Simulation summary

Q: What does optB88-vdW//rev-vdW-DF2 give for the reaction cyclo[C(CH3)(NCH3)N(CH3)SiH]* → SiHC(CH3)(NCH3)2* on Ni/Si-terminated NiSi(010) (axes b < a < c) (remark: the same calculation in rev-vdW-DF2 missed its lab check)?
A: The activation barrier from the adsorbed reactant is 0.25 eV.